Calculated properties

Formula; System; Method; Remark; Result
Ta_5 cluster on the clean TiN(100) surface; lowest-lying isomer found, unreacted with the support; PBEsol; the same calculation in r2SCAN+rVV10 missed its lab check; "energy gain per atom on clustering of isolated adatoms (positive if clustering is favourable) 2.29 eV; adatom detachment energy (one atom, final state an isolated adatom) 2.04 eV; ΔE per atom relative to bulk metal 1.91 eV; E_bind per atom, free-atom reference (positive = stable) 7.02 eV; reaction energy for dissociation into adsorbed fragments of 3 and 2 atoms 3.47 eV"
a 5-atom Cu cluster on bare monoclinic HfO2(-111); lowest form found, unreacted with the surface; PBEsol; the same calculation in r2SCAN+rVV10 missed its lab check; "energy gain per atom on clustering of isolated adatoms (positive if clustering is favourable) 1.27 eV; adatom detachment energy (one atom, final state an isolated adatom) 1.66 eV; ΔE per atom relative to bulk metal 1.34 eV; E_bind per atom, free-atom reference (positive = stable) 2.74 eV; reaction energy for dissociation into adsorbed fragments of 3 and 2 atoms 1.55 eV"
Ir_n (n = 2) on O-precovered Ru(0001) (¼ ML O in hcp hollows, 2×2 periodicity); lowest-energy structure found, surface reactions included; r2SCAN+rVV10; "this method missed its lab check; it reacts with the surface, and a lower structure may well be missing; the slab's magnetism may be an artefact"; "energy gain per atom on clustering of isolated adatoms (positive if clustering is favourable) 0.93 eV; ΔE per atom relative to bulk metal 1.71 eV; E_bind per atom, free-atom reference (positive = stable) 5.87 eV"
W_2 cluster on the clean α-Al2O3(0001) surface; lowest-lying isomer found, unreacted with the support; rev-vdW-DF2; the same calculation in r2SCAN+rVV10 missed its lab check; "energy gain per atom on clustering of isolated adatoms (positive if clustering is favourable) 1.73 eV; adatom detachment energy (one atom, final state an isolated adatom) 3.46 eV; ΔE per atom relative to bulk metal 4.48 eV; E_bind per atom, free-atom reference (positive = stable) 4.26 eV"
a 3-atom Mg cluster on monolayer WSe2; lowest form found, unreacted with the surface; PBEsol; the same calculation in r2SCAN+rVV10 missed its lab check; "energy gain per atom on clustering of isolated adatoms (positive if clustering is favourable) 0.36 eV; adatom detachment energy (one atom, final state an isolated adatom) 0.71 eV; ΔE per atom relative to bulk metal 1.06 eV; E_bind per atom, free-atom reference (positive = stable) 0.66 eV"
Ta_5 on the (101) surface of α-cristobalite SiO2 bearing 4.9 F atoms per nm²; lowest-lying isomer found, unreacted with the support; rev-vdW-DF2; "the same calculation in r2SCAN+rVV10 missed its lab check; rests on an intact structure that is metastable against reacting with the surface"; "energy gain per atom on clustering of isolated adatoms (positive if clustering is favourable) 4.92 eV; adatom detachment energy (one atom, final state an isolated adatom) 6.33 eV; ΔE per atom relative to bulk metal 3.15 eV; E_bind per atom, free-atom reference (positive = stable) 5.10 eV; reaction energy for dissociation into adsorbed fragments of 3 and 2 atoms 6.96 eV"
Ta6 cluster on defective freestanding 1L-MoS2, with 1 of every 16 top-face S atoms missing; lowest-lying isomer found, unreacted with the support; r2SCAN+rVV10; "this method missed its lab check; each separated part has a vacancy of its own; rests on an intact structure that is metastable against reacting with the surface"; "energy gain per atom on clustering of isolated adatoms (positive if clustering is favourable) -0.13 eV; adatom detachment energy (one atom, final state an isolated adatom) 0.96 eV; reaction energy for dissociation into adsorbed fragments of 4 and 2 atoms 1.45 eV; reaction energy for dissociation into adsorbed fragments of 3 and 3 atoms 2.10 eV"
Ag_4 on ML 1T-HfS2; lowest-lying isomer found, unreacted with the support; r2SCAN+rVV10; this method missed its lab check; "energy gain per atom on clustering of isolated adatoms (positive if clustering is favourable) 0.44 eV; adatom detachment energy (one atom, final state an isolated adatom) 0.55 eV; ΔE per atom relative to bulk metal 1.25 eV; E_bind per atom, free-atom reference (positive = stable) 1.92 eV; reaction energy for dissociation into adsorbed fragments of 2 and 2 atoms 1.82 eV"